anatase-phase TiO₂ in which 4 Zn and 8 Ta replace Ti atoms in a cell of 12 formula units, most stable configuration found, cell and ions fully relaxed, P1̄ symmetry, ideal anatase axes (a ≤ b), single-domain response at fixed strain, T = 0 K / r²SCAN+rVV10 with PBEsol's Born charges and ε∞ (remark: this method missed its lab check) / mean static permittivity: 21.0 / static permittivity along a: 19.7 / static permittivity along b: 25.4 / static permittivity along c: 17.9
perovskite SrZrO₃ with 1 Ga and 1 Ta both substituting for Zr per 8 formula units, most stable ordering found, relaxed to zero stress, space group P1̄, pc axes ordered a ≤ b ≤ c, single domain at 0 K, clamped lattice / LDA (remark: the same calculation in r2SCAN+rVV10 missed its lab check) / mean static permittivity: 36.2 / static permittivity along a: 35.3 / static permittivity along b: 33.2 / static permittivity along c: 40.1
rutile TiO₂ codoped with 1 Zn_Ti and 2 Ta_Ti per 16 f.u., lowest-energy ordering found, stress-free Cm structure, ideal rutile setting with a ≤ b, clamped single-domain response at 0 K / LDA (remark: the same calculation in r2SCAN+rVV10 missed its lab check; the rutile cell can't hold a distortion that may lower it; a very soft mode makes the permittivity uncertain along one axis; functionals disagree on how polar it is; the cell is polar, so this may be a frozen ferroelectric's response; undoped rutile TiO2 comes out much too soft) / mean static permittivity: 273 / static permittivity along a: 151 / static permittivity along b: 151 / static permittivity along c: 520
perovskite SrZrO3 with 1 Al for Zr and 1 Ta for Zr in 8 formula units, lowest arrangement found, stress-free, space group P-1, pseudocubic axes a ≤ b ≤ c, single domain at 0 K and fixed strain / GGA-PBEsol (remark: the same calculation in r2SCAN+rVV10 missed its lab check) / mean static permittivity: 50.1 / static permittivity along a: 45.7 / static permittivity along b: 51.1 / static permittivity along c: 53.6